Simulation summary

HSE06 hybrid DFT run on a Si dangling bond (backed by three O) near the interface of nitrided SiO2 on Si0.75Ge0.25(110) strained to Si, 6.1 Å into the amorphous SiO2 from interface 1, total charge +1, reaction: Si-H + H on an anion → bare Si + H2 (remark: one path at one site in one model; this method missed its lab check) finished: E_IS relative to isolated DB⁰ + H2(g) + h⁺ at the Si0.75Ge0.25 VBM = -0.71 eV, transition state energy (E_TS) with respect to the isolated neutral DB, gaseous H2 and a hole at the Si0.75Ge0.25 valence band edge = -0.16 eV, E_FS relative to isolated DB⁰ + H2(g) + h⁺ at the Si0.75Ge0.25 VBM = -0.31 eV